compound  symmetry  case  theory  remark  result
TiHfSi2O8  No. 8  neutral missing oxygen atom (VO) (site 2 of 8), 36-atom cell  r²SCAN  -  net spin magnetisation per cell 0.000 Bohr magnetons
ZnHgCd2S4  No. 82  neutral missing mercury atom (VHg), 32-atom cell  MGGAC  doubtful: the moment doesn't fit the electron count, so bands are partly filled on this k-mesh  net spin magnetisation per cell 1.396 Bohr magnetons; highest spin magnetic moment among all atomic sites 0.192 Bohr magnetons
InNbO4  P2/c  P substituting for O (next to 1 Nb), 1 in 16  HLE17  -  net spin magnetisation per cell 1.001 Bohr magnetons; highest spin magnetic moment among all atomic sites 0.437 Bohr magnetons
Sn2NiY6  No. 189  neutral nickel antisite on the tin site (NiSn), 27-atom cell  BLYP  doubtful  net spin magnetisation per cell 0.017 Bohr magnetons
KNaGdTaO5  P4/nmm  Se substituting for O (6-fold site), 1 in 20  vdW-DF2  -  net spin magnetisation per cell 28 Bohr magnetons; highest spin magnetic moment among all atomic sites 6.747 Bohr magnetons
HgZn5S4Se2  P3m1  As substituting for S (site 1 of 4), 1 in 16  GGA-PBEsol  doubtful  net spin magnetisation per cell 0.425 Bohr magnetons; highest spin magnetic moment among all atomic sites 0.066 Bohr magnetons
Nb3Ta3AsP5  No. 8  neutral missing tantalum atom (VTa) (site 1 of 3), 36-atom cell  GGA-PBEsol  doubtful  net spin magnetisation per cell 0.427 Bohr magnetons; highest spin magnetic moment among all atomic sites 0.035 Bohr magnetons
TlNaFr2F6  No. 225  neutral missing francium atom (VFr), 40-atom cell  GGA-PBEsol  -  net spin magnetisation per cell 1 Bohr magnetons
CaH12O6Cl2  No. 150  neutral missing chlorine atom (VCl), 42-atom cell  WC  -  net spin magnetisation per cell 0.927 Bohr magnetons; highest spin magnetic moment among all atomic sites 0.018 Bohr magnetons
strontium tungstate  No. 15  potassium atom occupying a strontium lattice site (KSr), 1 in 4  GGA-PBEsol  doubtful: it relaxed to a cell whose proportions differ from the given one's by over 8%  net spin magnetisation per cell 0.999 Bohr magnetons; highest spin magnetic moment among all atomic sites 0.069 Bohr magnetons
Al2Zn3Se6  No. 146  indium atom occupying a zinc lattice site (InZn), 16.7% In  GGA-PBEsol  doubtful  net spin magnetisation per cell 0.239 Bohr magnetons; highest spin magnetic moment among all atomic sites 0.054 Bohr magnetons
Ba3NiSb2O9  P-3m1  Hf substituting for Sb, 1 in 4  SOGGA11  doubtful: the moment doesn't fit the electron count, so bands are partly filled on this k-mesh  net spin magnetisation per cell 2.105 Bohr magnetons; highest spin magnetic moment among all atomic sites 1.649 Bohr magnetons